PBEsol predicts that Se2 Ti1 (Pbcn) (-0.8% biaxial strain in the (001) plane) has a lowest optical phonon at the zone centre (negative if imaginary) of 66.55 cm⁻¹.
PBEsol gives Co3 Si1 (P63/mmc) (+3% biaxial strain in the (10-10) plane) a lowest optical phonon at the zone centre (negative if imaginary) of 10.36 cm⁻¹.